DFT results

r²SCAN+rVV10 predicts that C₆H₄Au₂Cl₆N₂S₂ (C2/c) has an electron effective mass m* along a direction tilted 19° from the reciprocal axis a* of 1.4 m_0, an electron effective mass along [010] of 8.0 m_0 and a me* (19° from [001]) of 24 m_0.

r²SCAN predicts that TlLiSeO₄ (P6₃) has a calculated direct gap Eg,dir with spin-orbit coupling included of 4.47 eV.

r²SCAN+rVV10 gives InY₆As₂Se₃ (C2/m) a maximum ρλ over the transport axes of 35.3 ×10⁻¹⁶ Ω m².

r²SCAN+U predicts that NaZr2TiF11 (C2/m) has an occupation n_4d per Zr atom of 1.5, a barycentre of the filled part of the Zr 4d band referenced to the valence band edge Ev of -8.46 eV, an occupation n_3d per Ti atom of 2.4, a barycentre of the filled part of the Ti 3d band referenced to the valence band edge Ev of -1.32 eV, an occupation n_2p per F atom of 5.6 and a barycentre of the filled part of the F 2p band referenced to the valence band edge Ev of -7.34 eV.

r²SCAN+rVV10 predicts that SnGeO₃ (P2₁/c) has a ΔEf of -1.61 eV per atom.

r²SCAN gives Sc2ZrSn (P4/mmm) a ⟨ε2^inter⟩ (800–2500 nm) of 34.

r²SCAN predicts that the scandium nickel boride ScNi₂B₄ (Immm) has a magnetic moment on the nickel atom of 0.07 μ_B.

r²SCAN gives the Pd-Pt-Au compound Pd₅Pt₅Au₂ (P1̄) an occupation n_4d per Pd atom of 9.3, a band center ε_4d − EF of occupied Pd states of -2.58 eV, an occupation n_5d per Pt atom of 9.0, a band center ε_5d − EF of occupied Pt states of -2.92 eV, an occupation n_5d per Au atom of 9.7 and a band center ε_5d − EF of occupied Au states of -4.27 eV.